3C-SiC (space group F-43m), In substituting for Si, 1 in 27 by PET-OMat-S (machine-learned potential) -> substitution energy 4.19 eV
Al<sub>4</sub>CuTi (space group I4/mmm), Zn incorporated on the Cu sublattice (Zn<sub>Cu</sub>), 1 in 4 by PBEsol -> substitution energy -0.16 eV